Computed values

Task: estimate the r2SCAN with semicore states result for an In atom (bonded to 5 O at 2.06 to 2.25 Å) in amorphous InGaZnO4 (defect-free, quenched sample 4) (remark: such values missed their lab check, which had only other elements; a learned potential made the glass).
Answer: quadrupole coupling C_Q of ¹¹⁵In -191 MHz